* Ti3Ta2MoB4 (Amm2): r²SCAN colour CIELAB (L*) 78, colour CIELAB (a*) -1, colour CIELAB (b*) 4, colour CIELAB (C*) 4
* LaIr2Sn2 (I4/mmm): r²SCAN colour CIELAB (L*) 74, colour CIELAB (a*) -4, colour CIELAB (b*) -1, colour CIELAB (C*) 4
* Rh4GeSb3 (Pm): r²SCAN colour CIELAB (L*) 77, colour CIELAB (a*) -1, colour CIELAB (b*) 5, colour CIELAB (C*) 5
* Nb2V3Si (P6_3/mmc): r²SCAN colour CIELAB (L*) 81, colour CIELAB (a*) 3, colour CIELAB (b*) 2, colour CIELAB (C*) 3
* Rh4Zn3Ge (P4/mmm): r²SCAN colour CIELAB (L*) 77, colour CIELAB (a*) -3, colour CIELAB (b*) 1, colour CIELAB (C*) 3
* La2PdAl6Si4 (R-3m): r²SCAN colour CIELAB (L*) 75, colour CIELAB (a*) 4, colour CIELAB (b*) 0.00, colour CIELAB (C*) 4
* YMg4Cu2 (Cmmm): r²SCAN colour CIELAB (L*) 86, colour CIELAB (a*) 2, colour CIELAB (b*) 2, colour CIELAB (C*) 3
* Ca2Pd17 (R-3m): r²SCAN colour CIELAB (L*) 82, colour CIELAB (a*) 1, colour CIELAB (b*) 4, colour CIELAB (C*) 4
* MgIn4Ga4 (I4/mmm): r²SCAN colour CIELAB (L*) 96, colour CIELAB (a*) 0.00, colour CIELAB (b*) 0.00, colour CIELAB (C*) 0.00
* ZrNiAl-type YbPdSn: r²SCAN colour CIELAB (L*) 78, colour CIELAB (a*) 0.00, colour CIELAB (b*) 4, colour CIELAB (C*) 4
* Hf3Al (P6_3/mmc): r²SCAN colour CIELAB (L*) 76, colour CIELAB (a*) 1, colour CIELAB (b*) -2, colour CIELAB (C*) 2
* Yb2PdGe6 (Amm2): r²SCAN colour CIELAB (L*) 81, colour CIELAB (a*) 1, colour CIELAB (b*) 5, colour CIELAB (C*) 5